Calculated properties

At the PBEsol on r2SCAN geometries level, shear displacement of 1/3[1-100] across the (0001) slip plane in indium(III) arsenide (space group P63mc) (cut through the narrowly spaced double layer, i.e. the glide set) (remark: not checked against measurements) shows a γ_us (normal relaxation only) of 1021 mJ/m² and a GSFE at full slip (normal relaxation only) of -14.0 mJ/m².

According to PBEsol on r2SCAN geometries, slip by 1/2[1-10] on (111) in AlSb (space group F-43m) (in the shuffle set, under 3% tensile strain along the plane's normal, counting the work against that constant stress) (remark: not checked against measurements) has an unstable stacking energy, atoms relaxed laterally as well as along the fault normal of 781 mJ/m².

According to RPBE on r2SCAN geometries, shear displacement of 1/3[2-1-10] across the (0001) slip plane in zinc (space group P63/mmc) (remark: not checked against measurements) has a γ_us (normal relaxation only) of 201 mJ/m².

According to HSE06 on r2SCAN geometries, shear displacement of 1/2[1-10] across the (111) slip plane in germanium (space group Fd-3m) (shuffle set, n = 2×10²⁰ cm⁻³) (remark: not checked against measurements; the cell has little or no gap) has an unstable stacking energy, atoms relaxed laterally as well as along the fault normal of 1448 mJ/m².

At the r2SCAN level, shear displacement of 1/6[11-2] across the (111) slip plane in rhodium metal (space group Fm-3m) (normal strain of −3% across the plane (negative = compressive), σ_⊥ held at the resulting value and its work included) (remark: not checked against measurements) shows a γ_us (normal relaxation only) of 597 mJ/m², a u_max/u_slip on the γ-line, with relaxation only perpendicular to the slip plane of 0.55, a τ_max (relaxed only along the normal) of 11.26 GPa and a GSFE at full slip (normal relaxation only) of 241 mJ/m².

According to LDA on r2SCAN geometries, slip by 1/2[1-10] on (111) in GaP (space group F-43m) (in the shuffle set, under 3% compressive strain along the plane's normal, counting the work against that constant stress) (remark: not checked against measurements) has an unstable stacking energy, atoms relaxed laterally as well as along the fault normal of 1260 mJ/m².

According to PBEsol on r2SCAN geometries, slip by 1/2[1-10] on (111) in Pb (space group Fm-3m) (remark: not checked against measurements) has a γ_us (normal relaxation only) of 140 mJ/m².

At the LDA on r2SCAN geometries level, shear displacement of 1/6[11-2] across the (111) slip plane in boron phosphide (space group F-43m) (glide set, on the plane adjacent to a pre-existing intrinsic stacking fault, as in twinning) (remark: not checked against measurements) shows a γ_us (normal relaxation only, referenced to perfect crystal) of 2863 mJ/m² and a total fault energy after complete slip with respect to the perfect lattice (normal relaxation only) of 7.3 mJ/m².

At the r2SCAN level, shear displacement of 1/3[1-100] across the (0001) slip plane in zinc(II) oxide (space group P63mc) (glide set, 3% compressive strain normal to the slip plane, including the work done against the constant normal stress) (remark: not checked against measurements) shows a γ_us (normal relaxation only) of 1193 mJ/m², a u_max/u_slip on the γ-line, with relaxation only perpendicular to the slip plane of 0.5, a τ_max (relaxed only along the normal) of 20.78 GPa and a GSFE at full slip (normal relaxation only) of 87.8 mJ/m².

According to PBEsol on r2SCAN geometries, glide by [010] on the (001) slip plane of niobium phosphide (space group I41md) (cut between adjacent atomic planes with a spacing of 1.91 Å) (remark: not checked against measurements) has a γ_us (normal relaxation only) of 2128 mJ/m².

According to LDA on r2SCAN geometries, slip by 1/6[11-2] on (111) in InSb (space group F-43m) (in the glide set, under 2% tensile biaxial strain in the plane) (remark: not checked against measurements) has a γ_us (normal relaxation only) of 874 mJ/m² and a GSFE at full slip (normal relaxation only) of 43.0 mJ/m².

According to PBEsol on r2SCAN geometries, shear displacement of 1/6[11-2] across the (111) slip plane in zinc(II) selenide (space group F-43m) (slip between the narrowly spaced planes (glide set), biaxial in-plane strain of −2%) (remark: not checked against measurements) has a γ_us (normal relaxation only) of 811 mJ/m² and a GSFE at full slip (normal relaxation only) of 13.2 mJ/m².